First-principles data

1. HgMg3S3Te in R3m: PET-OMat-S (machine-learned potential) formation energy per atom -1.0 eV/atom
2. NiAs-type BeTe: AM05 formation energy per atom 0.1 eV/atom
3. CaCdSn in P63/mmc: SevenNet-0 (machine-learned potential) formation energy per atom -0.5 eV/atom
4. CsCuBr2 in P4/nmm: PET-OMAD-S (machine-learned potential) formation energy per atom -1.1 eV/atom
5. Pd9InPb2 in P-3m1: mBEEF (remark: doubtful: it includes the strain energy of another functional's geometry) formation energy per atom -0.4 eV/atom
6. B2 PtTi in Pm-3m: r²SCAN formation energy per atom -0.8 eV/atom
7. Mo3S2Se6Sn in P3m1: r²SCAN+rVV10 formation energy per atom -0.6 eV/atom
8. Re6CoNi in P-6m2: LDA (remark: doubtful: it includes the strain energy of another functional's geometry) formation energy per atom 0.1 eV/atom
9. AlCdPd2Sr in I-4m2: TM formation energy per atom -0.4 eV/atom
10. ordered Ge0.5Sn2.5C in Pm: HSE06 (remark: doubtful: it includes the strain energy of another functional's geometry) formation energy per atom 0.6 eV/atom
11. AuMgP in P63/mmc: HSE06 (remark: doubtful: it includes the strain energy of another functional's geometry) formation energy per atom -0.3 eV/atom
12. Au2In2NiPd3 in Amm2: MS-B86bl (remark: doubtful: it includes the strain energy of another functional's geometry) formation energy per atom -0.3 eV/atom
13. ordered In0.4Ga0.6As in Imm2: SG4 formation energy per atom -0.2 eV/atom
14. ordered Sn0.5Ge0.1875Si0.3125 in Pm: SG4 (remark: doubtful: it includes the strain energy of another functional's geometry) formation energy per atom 0.1 eV/atom
15. C10H10Br4N2Pt in C2/m: r²SCAN+D3(BJ) formation energy per atom -0.2 eV/atom
16. Pb4S4SnTe in R3m: MACE-MPA-0 (machine-learned potential) formation energy per atom -0.5 eV/atom
17. Fe5Tl in P4/mmm: BLYP (remark: doubtful: it includes the strain energy of another functional's geometry) formation energy per atom 0.4 eV/atom
18. Lu3O in P6322: SevenNet-l3i5 (machine-learned potential) formation energy per atom -1.5 eV/atom
19. KBa2O6I in R-3: MACE-MPA-0 (machine-learned potential) formation energy per atom -1.9 eV/atom
20. BaSrCa2Te8 in P422: PBEsol+D3 (remark: doubtful: it includes the strain energy of another functional's geometry) formation energy per atom -1.1 eV/atom
21. Mn2Ni3Pt3 in P1: r²SCAN (remark: doubtful: it includes the strain energy of another functional's geometry) formation energy per atom -0.1 eV/atom
22. MoS6SnTi in P3m1: HSE06 (remark: doubtful: it includes the strain energy of another functional's geometry) formation energy per atom -0.8 eV/atom
23. FePd8Pt3 in P2/m: PET-OMat-S (machine-learned potential) formation energy per atom -0.1 eV/atom
24. ClO4Sb2Y in P4/mmm: HSE06 (remark: doubtful: it includes the strain energy of another functional's geometry) formation energy per atom -2.1 eV/atom
25. K2PdSe2 in Immm: r²SCAN formation energy per atom -1.1 eV/atom
26. NaLa2Se3 in P-3m1: vdW-DF3-opt2 formation energy per atom -1.8 eV/atom
27. MnNbO3 in R-3: r²SCAN formation energy per atom -2.5 eV/atom
28. Mg5Pb3S8 in P3m1: PET-OMat-S (machine-learned potential) formation energy per atom -1.0 eV/atom
29. AgBr2Cl2K2Li in Pmm2: PBEsol formation energy per atom -1.5 eV/atom
30. PdRuSc2 in Fm-3m: rSCAN (remark: doubtful: it includes the strain energy of another functional's geometry) formation energy per atom -0.8 eV/atom
31. Bi2KO6Sc in R3: WC formation energy per atom -1.8 eV/atom
32. F4HTl5 in C2/m: r²SCAN formation energy per atom -1.4 eV/atom